{"formula": "Li4Ra3Bi4", "sg": "Immm", "case": "neutral Ra vacancy, Ra-rich", "xc": "r²SCAN+rVV10", "formation energy E_f [eV]": 3.45}
{"formula": "Li2Sc2W3TeO16", "sg": "P2", "case": "neutral vacancy on the O sublattice (V_{O}), O-rich conditions", "xc": "r2SCAN", "formation energy E_f [eV]": 2.24}
{"formula": "CdGa35N36", "sg": "P3m1", "case": "neutral vacancy on the N sublattice (V_{N}), N-rich conditions", "xc": "r2SCAN", "formation energy E_f [eV]": 0.35}
{"formula": "Ga2CrS4", "sg": "I-4", "case": "neutral vacancy on the Ga sublattice (V_{Ga}), Ga-rich conditions", "xc": "r2SCAN", "formation energy E_f [eV]": 3.20}